DFT results

We ran DFT (LDA) on the orthorhombic RhAs(1 0 0) surface (Pnma) (film thickness 5.6 Å) and found that its work function φ is 5.18 eV.

When the (110) surface of CrRuIrGa (F-43m) (8.4 Å film) is calculated with PET-OMat-S (machine-learned potential) (remark: not the ground state), the surface energy is 2.18 J/m^2.